DFT results

* Nb5Se2S2(001) slab in C2/m, no. 12, film thickness 20.8 Å: WC (remark: doubtful: it includes the strain energy of another functional's geometry) surface energy 0.88 J/m²
* RuNiCu(110) slab in I4mm, no. 107, film thickness 9.1 Å: PBE surface energy 2.19 J/m²